First-principles data

Ni5Zn8 in I-43m, (310) surface, no spin | r2SCAN meta-GGA | surface energy: 1.7 J/m2
Mn3As4 in C2/m, monoclinic | r2SCAN meta-GGA | net moment: 1.3 μB/atom
SrGa2Te4 in I422 | DD-r2SCANH with spin-orbit coupling | excess of the least direct gap over the band gap by DD-r2SCANH: 0.55 eV
Al7Ge2P7 in R3m, rhombohedral | r2SCAN+rVV10 | energy of formation: -0.6 eV/atom
HfZr2N2S in P63/mmc, hexagonal | r2SCAN meta-GGA | density: 8.53 g/cm³ | cohesive energy: 6.88 eV/atom | states at Fermi level: 0.215 per eV per atom
Ti4NiCd4 in I4/mmm, tetragonal | r2SCAN meta-GGA (remark: the magnetic order is undecided) | net moment: 0.0 μB/atom
NiTi(PO4)2 in P21/m, monoclinic | r2SCAN+U | largest atomic moment: 1.71 μB | magnetisation: 0.00 T | lead of parallel spins over the best other order: -4 meV per magnetic atom
V9Hg2B16 in P-6m2 | r2SCAN meta-GGA | elongation of the equilibrium shape: 1 | flatness of the equilibrium shape: 6.33 | share of the equilibrium shape on its main form of face: 75 % | mean surface energy of the equilibrium shape: 0.98 J/m² | formation energy of a 5 nm particle: -0.558 eV per atom | sphericity of the equilibrium shape: 0.56
SrZn12 in Ima2, orthorhombic | r2SCAN meta-GGA | density: 6.68 g/cm³ | energy above competing phases: 70 meV/atom | cohesive energy: 1.65 eV/atom | states at Fermi level: 0.27 per eV per atom
Ca2PbZrSi2O10 in P-1, triclinic | r2SCAN meta-GGA | volume: 13 Å³/atom
PbIn16Se7S16 in Cm, monoclinic, (110)-oriented surface | r2SCAN meta-GGA | surface energy: 0.3 J/m2
Sr2BiInS5 in Cmc21, (010) surface | r2SCAN+rVV10 | ionization energy: 5.9 eV